{"compound": "Ru2B3", "space_group": "P6_3/mmc", "method": "r2SCAN", "root-mean-square displacement of Ru along one axis at 0 K [Å]": 0.028, "root-mean-square displacement of B along one axis at 0 K [Å]": 0.053}
{"compound": "Zn2PtO4", "space_group": "Imma", "method": "r2SCAN", "root-mean-square displacement of Zn along one axis at 0 K [Å]": 0.041, "root-mean-square displacement of Pt along one axis at 0 K [Å]": 0.025, "root-mean-square displacement of O along one axis at 0 K [Å]": 0.051}
{"compound": "BaGaTeO6", "space_group": "P-31c", "method": "r2SCAN", "root-mean-square displacement of Ba along one axis at 0 K [Å]": 0.040, "root-mean-square displacement of Ga along one axis at 0 K [Å]": 0.041, "root-mean-square displacement of Te along one axis at 0 K [Å]": 0.034, "root-mean-square displacement of O along one axis at 0 K [Å]": 0.061}
{"compound": "AgCrHfS4", "space_group": "Cm", "method": "r2SCAN", "root-mean-square displacement of Ag along one axis at 0 K [Å]": 0.060, "root-mean-square displacement of Cr along one axis at 0 K [Å]": 0.043, "root-mean-square displacement of Hf along one axis at 0 K [Å]": 0.035, "root-mean-square displacement of S along one axis at 0 K [Å]": 0.049}
{"compound": "Cr3RhN", "space_group": "Pm-3m", "method": "r2SCAN", "root-mean-square displacement of Cr along one axis at 0 K [Å]": 0.043, "root-mean-square displacement of Rh along one axis at 0 K [Å]": 0.037, "root-mean-square displacement of N along one axis at 0 K [Å]": 0.048}
{"compound": "K3MoO3(PO4)", "space_group": "C2/m", "method": "r2SCAN", "root-mean-square displacement of K along one axis at 0 K [Å]": 0.062, "root-mean-square displacement of Mo along one axis at 0 K [Å]": 0.038, "root-mean-square displacement of P along one axis at 0 K [Å]": 0.045, "root-mean-square displacement of O along one axis at 0 K [Å]": 0.066}
{"compound": "PdGa5", "space_group": "I4/mcm", "method": "r2SCAN", "root-mean-square displacement of Pd along one axis at 0 K [Å]": 0.038, "root-mean-square displacement of Ga along one axis at 0 K [Å]": 0.050}
{"compound": "AgIrTeO6", "space_group": "P-31c", "method": "r2SCAN", "root-mean-square displacement of Ag along one axis at 0 K [Å]": 0.042, "root-mean-square displacement of Ir along one axis at 0 K [Å]": 0.029, "root-mean-square displacement of Te along one axis at 0 K [Å]": 0.032, "root-mean-square displacement of O along one axis at 0 K [Å]": 0.057}
{"compound": "InAlN2", "space_group": "Pna21", "method": "r2SCAN", "root-mean-square displacement of In along one axis at 0 K [Å]": 0.033, "root-mean-square displacement of Al along one axis at 0 K [Å]": 0.042, "root-mean-square displacement of N along one axis at 0 K [Å]": 0.050}
{"compound": "CuMgP2O7", "space_group": "P-1", "method": "r2SCAN", "root-mean-square displacement of Cu along one axis at 0 K [Å]": 0.044, "root-mean-square displacement of Mg along one axis at 0 K [Å]": 0.051, "root-mean-square displacement of P along one axis at 0 K [Å]": 0.039, "root-mean-square displacement of O along one axis at 0 K [Å]": 0.057}
{"compound": "Cu3AsSeS3", "space_group": "Cm", "method": "r2SCAN", "root-mean-square displacement of Cu along one axis at 0 K [Å]": 0.053, "root-mean-square displacement of As along one axis at 0 K [Å]": 0.041, "root-mean-square displacement of Se along one axis at 0 K [Å]": 0.043, "root-mean-square displacement of S along one axis at 0 K [Å]": 0.051}
{"compound": "AgAu2O4", "space_group": "I41/a", "method": "r2SCAN", "root-mean-square displacement of Ag along one axis at 0 K [Å]": 0.039, "root-mean-square displacement of Au along one axis at 0 K [Å]": 0.028, "root-mean-square displacement of O along one axis at 0 K [Å]": 0.054}
{"compound": "HgTe", "space_group": "P3221", "method": "r2SCAN+rVV10", "root-mean-square displacement of Hg along one axis at 0 K [Å]": 0.048, "root-mean-square displacement of Te along one axis at 0 K [Å]": 0.041}
{"compound": "PbS", "space_group": "Pnma", "method": "r2SCAN+rVV10", "root-mean-square displacement of Pb along one axis at 0 K [Å]": 0.040, "root-mean-square displacement of S along one axis at 0 K [Å]": 0.058}
{"compound": "Na4PbO4", "space_group": "P-1", "method": "r2SCAN", "root-mean-square displacement of Na along one axis at 0 K [Å]": 0.065, "root-mean-square displacement of Pb along one axis at 0 K [Å]": 0.033, "root-mean-square displacement of O along one axis at 0 K [Å]": 0.065}
{"compound": "Li5ReO6", "space_group": "C2/m", "method": "r2SCAN", "root-mean-square displacement of Li along one axis at 0 K [Å]": 0.087, "root-mean-square displacement of Re along one axis at 0 K [Å]": 0.027, "root-mean-square displacement of O along one axis at 0 K [Å]": 0.054}
{"compound": "Ta6Ni16Si7 G phase", "method": "r2SCAN", "root-mean-square displacement of Ta along one axis at 0 K [Å]": 0.029, "root-mean-square displacement of Ni along one axis at 0 K [Å]": 0.038, "root-mean-square displacement of Si along one axis at 0 K [Å]": 0.044}
{"compound": "CuZn2MnSe4", "space_group": "I-42m", "method": "r2SCAN", "root-mean-square displacement of Cu along one axis at 0 K [Å]": 0.052, "root-mean-square displacement of Zn along one axis at 0 K [Å]": 0.050, "root-mean-square displacement of Mn along one axis at 0 K [Å]": 0.050, "root-mean-square displacement of Se along one axis at 0 K [Å]": 0.044}
{"compound": "Cu2Ti3O8", "space_group": "C2/m", "method": "r2SCAN", "root-mean-square displacement of Cu along one axis at 0 K [Å]": 0.042, "root-mean-square displacement of Ti along one axis at 0 K [Å]": 0.046, "root-mean-square displacement of O along one axis at 0 K [Å]": 0.054}
{"compound": "KNdS2", "space_group": "R-3m", "method": "r2SCAN+rVV10", "root-mean-square displacement of K along one axis at 0 K [Å]": 0.060, "root-mean-square displacement of Nd along one axis at 0 K [Å]": 0.036, "root-mean-square displacement of S along one axis at 0 K [Å]": 0.053}
{"compound": "Ni2MnAl", "space_group": "Fm-3m", "method": "r2SCAN", "root-mean-square displacement of Ni along one axis at 0 K [Å]": 0.042, "root-mean-square displacement of Mn along one axis at 0 K [Å]": 0.040, "root-mean-square displacement of Al along one axis at 0 K [Å]": 0.048}
{"compound": "Dy2O3", "space_group": "Ia-3", "method": "r2SCAN", "root-mean-square displacement of Dy along one axis at 0 K [Å]": 0.029, "root-mean-square displacement of O along one axis at 0 K [Å]": 0.054}
{"compound": "Cs2MoCl6", "space_group": "Fm-3m", "method": "r2SCAN+U+rVV10", "root-mean-square displacement of Cs along one axis at 0 K [Å]": 0.050, "root-mean-square displacement of Mo along one axis at 0 K [Å]": 0.043, "root-mean-square displacement of Cl along one axis at 0 K [Å]": 0.064}
{"compound": "CsEuBr3", "space_group": "Pnma", "method": "r2SCAN+rVV10", "root-mean-square displacement of Cs along one axis at 0 K [Å]": 0.058, "root-mean-square displacement of Eu along one axis at 0 K [Å]": 0.042, "root-mean-square displacement of Br along one axis at 0 K [Å]": 0.062}
{"compound": "InMoO4", "space_group": "P2_1/c", "method": "r2SCAN+U", "root-mean-square displacement of In along one axis at 0 K [Å]": 0.034, "root-mean-square displacement of Mo along one axis at 0 K [Å]": 0.031, "root-mean-square displacement of O along one axis at 0 K [Å]": 0.055}
{"compound": "Mn2(AsO4)(OH)", "space_group": "Pnnm", "method": "r2SCAN+U", "root-mean-square displacement of Mn along one axis at 0 K [Å]": 0.046, "root-mean-square displacement of H along one axis at 0 K [Å]": 0.142, "root-mean-square displacement of As along one axis at 0 K [Å]": 0.036, "root-mean-square displacement of O along one axis at 0 K [Å]": 0.062}
{"compound": "Ba3Sb2O6", "space_group": "P-1", "method": "r2SCAN", "root-mean-square displacement of Ba along one axis at 0 K [Å]": 0.041, "root-mean-square displacement of Sb along one axis at 0 K [Å]": 0.038, "root-mean-square displacement of O along one axis at 0 K [Å]": 0.072}
{"compound": "MgAl2O4", "space_group": "P3m1", "method": "r2SCAN", "root-mean-square displacement of Mg along one axis at 0 K [Å]": 0.046, "root-mean-square displacement of Al along one axis at 0 K [Å]": 0.042, "root-mean-square displacement of O along one axis at 0 K [Å]": 0.049}
{"compound": "La3Ru", "space_group": "Pnma", "method": "r2SCAN", "root-mean-square displacement of La along one axis at 0 K [Å]": 0.044, "root-mean-square displacement of Ru along one axis at 0 K [Å]": 0.052}
{"compound": "LaYTe3", "space_group": "Cmcm", "method": "r2SCAN+rVV10", "root-mean-square displacement of La along one axis at 0 K [Å]": 0.040, "root-mean-square displacement of Y along one axis at 0 K [Å]": 0.042, "root-mean-square displacement of Te along one axis at 0 K [Å]": 0.041}
{"compound": "Ho(SeO3)F", "space_group": "P2_1/c", "method": "r2SCAN", "root-mean-square displacement of Ho along one axis at 0 K [Å]": 0.031, "root-mean-square displacement of Se along one axis at 0 K [Å]": 0.037, "root-mean-square displacement of O along one axis at 0 K [Å]": 0.060, "root-mean-square displacement of F along one axis at 0 K [Å]": 0.062}
{"compound": "hexagonal InGaO3", "space_group": "P63/mmc", "method": "r2SCAN", "root-mean-square displacement of In along one axis at 0 K [Å]": 0.033, "root-mean-square displacement of Ga along one axis at 0 K [Å]": 0.035, "root-mean-square displacement of O along one axis at 0 K [Å]": 0.052}